Relaxed structures from a DFT study of S on Si's site at the 90° Shockley partial in Si (Fd-3m)

They can include metastable forms and reference structures, such as a clean host or a free molecule. Learned potentials proposed many of the starting structures, and made any amorphous part.

The defect in the dipole's cell (SSi575, charge +1, net moment 1 μB), relaxed in r2SCAN:
576
Lattice="18.8433 -18.9121 -0.0004 21.0148 18.9121 -0.0003 0 0 15.3992" pbc="T T T"
Si 16.439 -13.012 0.044
Si 23.084 -12.985 0.046
Si 18.659 -12.216 0.04
Si 25.257 -12.146 0.041
Si 11.928 -9.858 0.031
Si 18.631 -9.853 0
Si 14.164 -9.057 -0.002
Si 7.475 -6.651 0.048
Si 9.707 -5.79 0.045
Si 30.664 3.444 0.015
Si 30.693 5.839 0.018
Si 32.937 6.651 0.039
Si 26.25 9.062 0.002
Si 28.488 9.864 0.029
Si 15.174 12.173 0.038
Si 21.764 12.203 0.031
Si 17.354 12.986 0.033
Si 23.976 12.997 0.044
Si 17.295 15.343 0.037
Si 21.011 -16.15 0.095
Si 16.537 -15.378 0.089
Si 9.699 -3.373 0.066
Si 31.851 -2.932 0.062
Si 5.078 -2.746 0.103
Si 35.333 2.7 0.12
Si 8.644 2.901 0.129
Si 4.343 3.574 0.099
Si 23.885 15.356 0.081
Si 19.472 16.136 0.077
Si 38.047 -0.421 0.155
Si 35.816 0.346 0.162
Si 2.497 0.406 0.178
Si 32.04 -0.669 0.348
Si 4.75 -0.391 0.253
Si 9.091 0.622 0.53
Si 11.359 0.629 1.425
Si 15.74 -0.398 1.695
Si 28.942 -0.422 1.742
Si 24.661 0.405 1.726
Si 13.149 -3.477 1.825
Si 19.894 -3.55 1.835
Si 26.473 -3.536 1.844
Si 15.448 -2.745 1.823
Si 22.13 -2.739 1.831
Si 22.4 -0.388 1.768
Si 18 0.392 1.761
Si 18.277 2.742 1.821
Si 24.951 2.752 1.838
Si 11.772 2.912 1.786
Si 20.511 3.549 1.836
Si 27.243 3.496 1.848
Si 13.986 3.598 1.806
Si 14.048 5.937 1.846
Si 15.268 -9.878 1.926
Si 21.949 -9.838 1.921
Si 28.524 -9.783 1.872
Si 17.505 -9.081 1.918
Si 24.147 -9.022 1.914
Si 30.746 -6.757 1.87
Si 17.547 -6.711 1.878
Si 24.175 -6.673 1.88
Si 13.084 -5.859 1.879
Si 19.782 -5.912 1.873
Si 26.384 -5.886 1.865
Si 28.693 -2.785 1.862
Si 20.623 5.908 1.872
Si 27.319 5.873 1.89
Si 16.255 6.701 1.869
Si 22.856 6.7 1.883
Si 9.687 6.81 1.864
Si 16.281 9.044 1.908
Si 22.897 9.062 1.919
Si 11.909 9.832 1.869
Si 18.478 9.847 1.915
Si 25.127 9.85 1.931
Si 17.702 -16.15 2.011
Si 19.897 -15.348 2.012
Si 19.785 -12.994 1.968
Si 15.27 -12.266 1.96
Si 21.983 -12.193 1.963
Si 10.809 -9.031 1.955
Si 10.827 -6.625 1.958
Si 32.937 -5.959 1.976
Si 6.321 -5.884 1.979
Si 32.872 -3.611 2.038
Si 6.252 -3.512 2.016
Si 35.061 -2.834 1.997
Si 8.472 -2.648 2.027
S 34.805 -0.544 2.046
Si 31.708 2.655 2
Si 5.44 2.772 2.034
Si 34.045 3.388 1.998
Si 7.568 3.668 2.041
Si 34.045 5.808 1.969
Si 7.508 6 1.97
Si 29.577 6.641 1.954
Si 29.6 9.041 1.956
Si 18.453 12.201 1.953
Si 25.11 12.219 1.964
Si 20.654 12.986 1.964
Si 20.564 15.337 2.004
Si 22.754 16.146 2.016
Si 1.444 -0.406 2.1
Si 39.06 0.409 2.086
Si 5.813 0.425 2.204
Si 31.144 0.351 2.213
Si 8.091 -0.31 2.389
Si 12.374 -0.305 3.42
Si 14.666 0.404 3.595
Si 27.806 0.369 3.623
Si 12.028 -2.648 3.741
Si 19.073 -0.404 3.694
Si 25.593 -0.394 3.701
Si 21.326 0.407 3.704
Si 14.991 2.749 3.723
Si 17.213 3.536 3.75
Si 10.771 3.762 3.736
Si 18.624 -9.859 3.846
Si 25.222 -9.822 3.842
Si 14.159 -9.063 3.846
Si 20.84 -9.06 3.84
Si 27.419 -9.045 3.799
Si 14.194 -6.678 3.807
Si 20.872 -6.701 3.803
Si 27.42 -6.726 3.786
Si 29.639 -6.051 3.787
Si 16.447 -5.911 3.797
Si 23.085 -5.895 3.798
Si 29.646 -3.747 3.774
Si 16.549 -3.546 3.754
Si 23.182 -3.541 3.764
Si 18.81 -2.756 3.756
Si 25.398 -2.747 3.756
Si 28.302 2.692 3.81
Si 21.593 2.758 3.76
Si 23.851 3.551 3.769
Si 17.319 5.893 3.789
Si 23.959 5.913 3.806
Si 10.776 6.068 3.776
Si 12.994 6.746 3.775
Si 19.533 6.696 3.801
Si 26.211 6.685 3.821
Si 12.998 9.068 3.796
Si 19.571 9.055 3.837
Si 15.199 9.833 3.837
Si 21.786 9.845 3.849
Si 21.009 -16.153 3.945
Si 16.524 -15.384 3.915
Si 16.431 -13.018 3.887
Si 23.08 -12.99 3.894
Si 18.651 -12.222 3.883
Si 25.252 -12.155 3.888
Si 11.922 -9.866 3.875
Si 7.476 -6.653 3.899
Si 9.708 -5.791 3.895
Si 9.701 -3.374 3.916
Si 35.314 2.699 3.898
Si 30.632 3.424 3.946
Si 4.341 3.57 3.948
Si 30.676 5.824 3.909
Si 32.924 6.639 3.892
Si 26.249 9.063 3.853
Si 28.488 9.862 3.882
Si 15.172 12.167 3.889
Si 21.764 12.203 3.887
Si 17.347 12.992 3.878
Si 23.976 12.996 3.895
Si 23.885 15.355 3.936
Si 19.46 16.139 3.937
Si 31.763 -2.861 3.976
Si 5.078 -2.747 3.954
Si 37.976 -0.424 3.993
Si 35.71 0.34 4.005
Si 2.497 0.404 4.034
Si 8.646 2.9 3.979
Si 17.282 15.352 3.955
Si 4.752 -0.392 4.106
Si 31.175 -0.617 4.384
Si 9.095 0.622 4.379
Si 11.362 0.63 5.274
Si 28.959 -0.637 5.36
Si 15.74 -0.399 5.546
Si 18.001 0.391 5.615
Si 24.581 0.422 5.637
Si 11.772 2.913 5.636
Si 28.516 -9.794 5.721
Si 30.731 -6.787 5.721
Si 17.553 -6.7 5.728
Si 24.149 -6.704 5.727
Si 13.085 -5.861 5.728
Si 19.785 -5.907 5.724
Si 26.353 -5.939 5.709
Si 26.4 -3.607 5.684
Si 13.15 -3.478 5.674
Si 19.89 -3.548 5.689
Si 28.606 -2.924 5.671
Si 15.449 -2.746 5.673
Si 22.122 -2.74 5.688
Si 22.35 -0.386 5.653
Si 18.276 2.74 5.672
Si 24.927 2.763 5.706
Si 20.51 3.548 5.689
Si 27.215 3.521 5.731
Si 13.986 3.598 5.656
Si 14.047 5.938 5.696
Si 20.623 5.907 5.723
Si 16.254 6.701 5.718
Si 22.855 6.699 5.736
Si 9.682 6.802 5.714
Si 11.9 9.81 5.722
Si 13.083 -13.04 5.811
Si 19.775 -13.001 5.814
Si 15.307 -12.223 5.808
Si 21.974 -12.204 5.811
Si 15.287 -9.85 5.774
Si 21.936 -9.851 5.77
Si 17.518 -9.064 5.766
Si 10.81 -9.035 5.804
Si 24.132 -9.045 5.763
Si 10.829 -6.628 5.807
Si 32.909 -5.982 5.811
Si 6.322 -5.885 5.83
Si 34.162 3.491 5.84
Si 27.309 5.891 5.757
Si 7.504 5.996 5.82
Si 29.569 6.649 5.824
Si 16.279 9.046 5.757
Si 29.599 9.046 5.814
Si 22.897 9.061 5.77
Si 25.127 9.85 5.783
Si 18.475 9.852 5.763
Si 18.447 12.208 5.804
Si 25.112 12.219 5.815
Si 20.647 12.994 5.814
Si 17.679 -16.15 5.853
Si 19.88 -15.355 5.855
Si 32.85 -3.651 5.875
Si 6.254 -3.513 5.865
Si 34.982 -2.778 5.869
Si 8.474 -2.649 5.877
Si 1.412 -0.404 5.938
Si 39.01 0.405 5.929
Si 31.923 2.676 5.86
Si 5.439 2.77 5.883
Si 7.566 3.665 5.891
Si 20.558 15.348 5.864
Si 22.748 16.151 5.866
Si 34.573 -0.44 5.954
Si 5.819 0.425 6.051
Si 8.095 -0.311 6.238
Si 32.29 0.339 6.169
Si 12.374 -0.305 7.271
Si 28.009 0.317 7.345
Si 14.666 0.405 7.447
Si 25.721 -0.397 7.493
Si 27.419 -6.731 7.637
Si 29.639 -6.053 7.637
Si 16.449 -5.908 7.649
Si 23.092 -5.89 7.649
Si 29.642 -3.75 7.608
Si 16.547 -3.545 7.607
Si 23.19 -3.534 7.616
Si 18.806 -2.755 7.612
Si 25.41 -2.743 7.6
Si 12.029 -2.649 7.591
Si 19.057 -0.402 7.56
Si 21.301 0.411 7.581
Si 14.989 2.75 7.574
Si 28.373 2.663 7.614
Si 21.585 2.761 7.619
Si 17.212 3.535 7.6
Si 23.841 3.558 7.634
Si 10.769 3.76 7.587
Si 17.318 5.891 7.637
Si 10.774 6.066 7.627
Si 12.993 6.741 7.627
Si 19.531 6.697 7.649
Si 12.997 9.062 7.648
Si 16.449 -12.995 7.739
Si 23.078 -12.992 7.742
Si 18.665 -12.207 7.735
Si 25.25 -12.157 7.738
Si 11.928 -9.861 7.725
Si 18.633 -9.847 7.697
Si 25.22 -9.824 7.692
Si 14.165 -9.057 7.696
Si 20.847 -9.053 7.691
Si 27.417 -9.05 7.65
Si 14.196 -6.675 7.658
Si 20.878 -6.694 7.654
Si 9.709 -5.792 7.745
Si 30.705 5.8 7.745
Si 23.954 5.918 7.663
Si 32.943 6.648 7.738
Si 26.205 6.694 7.682
Si 19.569 9.055 7.683
Si 26.248 9.07 7.71
Si 15.195 9.833 7.684
Si 21.785 9.846 7.697
Si 28.488 9.867 7.737
Si 15.167 12.168 7.728
Si 21.762 12.205 7.733
Si 17.342 12.996 7.731
Si 23.974 12.999 7.742
Si 21.003 -16.152 7.788
Si 16.547 -15.354 7.774
Si 7.476 -6.649 7.752
Si 9.702 -3.374 7.766
Si 31.772 -2.883 7.813
Si 5.079 -2.745 7.8
Si 35.349 2.75 7.779
Si 8.643 2.899 7.829
Si 30.708 3.384 7.765
Si 4.336 3.569 7.795
Si 17.253 15.347 7.781
Si 23.886 15.357 7.782
Si 19.429 16.154 7.783
Si 4.748 -0.391 7.944
Si 37.942 -0.404 7.851
Si 2.494 0.405 7.864
Si 35.68 0.394 7.862
Si 31.328 -0.602 8.196
Si 9.093 0.622 8.229
Si 11.359 0.629 9.125
Si 29.071 -0.607 9.176
Si 15.735 -0.398 9.403
Si 24.672 0.406 9.446
Si 26.434 -3.581 9.527
Si 13.149 -3.478 9.526
Si 19.897 -3.543 9.541
Si 28.652 -2.892 9.511
Si 15.448 -2.745 9.526
Si 22.132 -2.736 9.539
Si 22.409 -0.387 9.485
Si 17.993 0.393 9.477
Si 18.271 2.743 9.526
Si 24.961 2.753 9.541
Si 11.77 2.912 9.486
Si 27.261 3.489 9.548
Si 13.984 3.599 9.508
Si 20.503 3.552 9.544
Si 14.045 5.938 9.549
Si 15.292 -9.842 9.626
Si 21.945 -9.843 9.621
Si 28.515 -9.795 9.573
Si 17.524 -9.058 9.618
Si 24.141 -9.035 9.614
Si 30.735 -6.785 9.572
Si 17.558 -6.695 9.58
Si 24.163 -6.691 9.578
Si 13.085 -5.859 9.579
Si 19.79 -5.903 9.576
Si 26.37 -5.92 9.559
Si 20.618 5.911 9.575
Si 27.329 5.869 9.591
Si 16.254 6.697 9.565
Si 22.849 6.704 9.589
Si 9.681 6.801 9.565
Si 16.281 9.039 9.6
Si 22.894 9.065 9.621
Si 11.899 9.811 9.573
Si 18.476 9.847 9.612
Si 25.123 9.857 9.634
Si 18.449 12.199 9.646
Si 17.697 -16.142 9.704
Si 19.893 -15.347 9.707
Si 13.09 -13.023 9.67
Si 19.785 -12.992 9.665
Si 15.315 -12.213 9.66
Si 21.982 -12.197 9.662
Si 10.815 -9.035 9.655
Si 10.83 -6.628 9.658
Si 32.916 -5.985 9.658
Si 6.32 -5.878 9.678
Si 32.863 -3.653 9.718
Si 6.253 -3.508 9.714
Si 34.994 -2.764 9.708
Si 8.473 -2.648 9.726
Si 39.05 0.413 9.749
Si 31.954 2.658 9.715
Si 5.432 2.77 9.732
Si 34.176 3.518 9.699
Si 7.561 3.663 9.74
Si 7.502 5.995 9.67
Si 29.588 6.634 9.659
Si 29.606 9.038 9.658
Si 25.109 12.225 9.665
Si 20.646 12.995 9.658
Si 20.554 15.349 9.695
Si 22.747 16.151 9.709
Si 1.433 -0.401 9.777
Si 34.634 -0.416 9.84
Si 5.809 0.424 9.898
Si 32.354 0.319 10.049
Si 8.089 -0.31 10.086
Si 12.368 -0.306 11.122
Si 28.079 0.318 11.198
Si 25.775 -0.392 11.34
Si 14.658 0.405 11.299
Si 25.433 -2.733 11.448
Si 12.026 -2.649 11.442
Si 19.085 -0.402 11.403
Si 21.345 0.406 11.418
Si 14.987 2.749 11.425
Si 10.768 3.761 11.437
Si 18.639 -9.84 11.548
Si 25.224 -9.819 11.544
Si 14.168 -9.053 11.548
Si 20.854 -9.046 11.542
Si 27.421 -9.042 11.501
Si 14.198 -6.671 11.509
Si 20.887 -6.688 11.505
Si 27.426 -6.721 11.488
Si 29.646 -6.041 11.487
Si 16.452 -5.905 11.5
Si 23.102 -5.882 11.499
Si 29.658 -3.735 11.461
Si 16.552 -3.542 11.457
Si 23.209 -3.526 11.464
Si 18.814 -2.753 11.462
Si 28.392 2.666 11.463
Si 21.597 2.759 11.46
Si 17.208 3.54 11.453
Si 23.856 3.549 11.467
Si 17.315 5.897 11.49
Si 23.961 5.912 11.504
Si 10.773 6.067 11.479
Si 12.99 6.748 11.48
Si 19.529 6.699 11.502
Si 26.212 6.685 11.514
Si 12.994 9.071 11.504
Si 19.568 9.056 11.535
Si 15.2 9.82 11.528
Si 21.783 9.849 11.548
Si 21.003 -16.15 11.643
Si 16.563 -15.344 11.624
Si 16.46 -12.986 11.589
Si 23.079 -12.989 11.595
Si 18.673 -12.2 11.586
Si 25.252 -12.154 11.59
Si 11.931 -9.857 11.581
Si 7.475 -6.648 11.596
Si 9.708 -5.791 11.594
Si 9.7 -3.374 11.616
Si 35.372 2.757 11.628
Si 30.724 3.39 11.604
Si 4.337 3.571 11.649
Si 30.714 5.805 11.592
Si 32.951 6.654 11.596
Si 26.25 9.064 11.55
Si 28.487 9.869 11.576
Si 15.181 12.148 11.564
Si 21.761 12.206 11.579
Si 17.352 12.987 11.574
Si 23.973 13.001 11.593
Si 17.271 15.337 11.607
Si 23.885 15.359 11.628
Si 19.445 16.15 11.622
Si 31.797 -2.892 11.661
Si 5.077 -2.744 11.65
Si 38.016 -0.402 11.675
Si 2.491 0.406 11.717
Si 35.795 0.413 11.694
Si 8.641 2.901 11.678
Si 4.747 -0.39 11.799
Si 31.377 -0.612 12.059
Si 9.088 0.623 12.079
Si 11.355 0.629 12.975
Si 29.135 -0.589 13.06
Si 15.738 -0.398 13.246
Si 22.438 -0.385 13.337
Si 17.998 0.393 13.313
Si 24.715 0.403 13.3
Si 11.769 2.912 13.336
Si 28.517 -9.787 13.425
Si 30.731 -6.76 13.434
Si 17.561 -6.693 13.43
Si 24.171 -6.684 13.429
Si 13.085 -5.859 13.429
Si 19.795 -5.9 13.425
Si 26.379 -5.908 13.411
Si 26.451 -3.569 13.381
Si 13.148 -3.477 13.375
Si 19.907 -3.541 13.39
Si 28.667 -2.864 13.362
Si 15.447 -2.745 13.374
Si 22.146 -2.732 13.387
Si 18.276 2.742 13.372
Si 24.96 2.754 13.385
Si 20.511 3.549 13.387
Si 27.249 3.5 13.381
Si 13.983 3.599 13.357
Si 14.046 5.938 13.398
Si 20.623 5.908 13.421
Si 27.323 5.877 13.433
Si 16.252 6.705 13.42
Si 22.855 6.7 13.432
Si 9.683 6.807 13.416
Si 11.897 9.83 13.43
Si 13.102 -13.025 13.528
Si 19.783 -12.993 13.519
Si 15.322 -12.211 13.511
Si 21.982 -12.195 13.515
Si 15.295 -9.84 13.478
Si 21.947 -9.84 13.472
Si 17.526 -9.056 13.469
Si 10.812 -9.031 13.505
Si 24.144 -9.029 13.465
Si 10.828 -6.625 13.508
Si 32.935 -6.02 13.495
Si 6.321 -5.883 13.527
Si 32.903 -3.704 13.537
Si 35.017 -2.781 13.53
Si 7.505 5.999 13.521
Si 29.576 6.655 13.489
Si 16.279 9.049 13.458
Si 22.896 9.062 13.467
Si 29.6 9.051 13.498
Si 18.477 9.849 13.465
Si 25.126 9.85 13.48
Si 18.452 12.202 13.496
Si 25.11 12.22 13.512
Si 20.651 12.992 13.509
Si 20.565 15.345 13.536
Si 17.691 -16.144 13.561
Si 19.89 -15.348 13.564
Si 6.251 -3.511 13.564
Si 8.471 -2.649 13.576
Si 1.438 -0.4 13.64
Si 34.752 -0.424 13.627
Si 39.053 0.414 13.606
Si 31.966 2.697 13.563
Si 5.437 2.772 13.583
Si 34.195 3.51 13.555
Si 7.565 3.667 13.591
Si 22.754 16.151 13.56
Si 5.81 0.425 13.75
Si 32.546 0.39 13.774
Si 8.089 -0.31 13.938
Si 12.371 -0.305 14.97
Si 28.144 0.339 15.082
Si 14.664 0.404 15.145
Si 19.076 -0.403 15.242
Si 25.816 -0.391 15.207
Si 21.329 0.407 15.249
Si 27.438 -6.699 15.343
Si 16.449 -5.908 15.348
Si 23.102 -5.881 15.349
Si 29.659 -3.653 15.335
Si 16.55 -3.544 15.304
Si 23.216 -3.524 15.316
Si 18.81 -2.754 15.306
Si 25.447 -2.729 15.304
Si 12.026 -2.648 15.291
Si 14.99 2.749 15.272
Si 28.364 2.695 15.3
Si 21.597 2.759 15.308
Si 17.212 3.538 15.299
Si 23.856 3.549 15.315
Si 10.769 3.762 15.287
Si 17.318 5.894 15.338
Si 10.776 6.068 15.327
Si 12.994 6.747 15.327
Si 19.532 6.697 15.35
Si 12.999 9.069 15.348
Si 25.231 -9.809 15.395
Si 20.848 -9.052 15.392
Si 27.428 -9.025 15.353
Si 14.196 -6.675 15.359
Si 20.885 -6.692 15.355
Si 29.65 -5.98 15.351
Si 23.96 5.912 15.353
Si 26.212 6.683 15.365
Si 19.571 9.055 15.385
Si 15.199 9.837 15.391
Si 21.786 9.845 15.396
